## a-InGaZnO4 at a low density of 5.53 g/cm³, Zn atom (bonded to 4 O; to 5 O without the defect; 2.13 Å from the defect) at an O vacancy (charge +2; the missing O was bonded to 1 In, 1 Ga and 1 Zn; nearest metals Ga at 2.0 Å, Zn at 2.1 Å, In at 2.3 Å, Ga at 2.6 Å and Ga at 3.3 Å)
LAK on r2SCAN geometries results
remark: such values missed their lab check; a learned potential made the glass; includes a lasting rearrangement of the glass
QCC C_Q for Zn-67: 18.2 MHz